{"formula": "Ta", "sg": "#229", "case": "randomly distributed Rh_Ta substitutional defects, 3.0 per 100 lattice sites", "xc": "PBEsol", "d_min(Rh–Rh) [Å]": 2.93, "shortest Rh–Ta distance [Å]": 2.73, "d_min(Ta–Ta) [Å]": 2.78}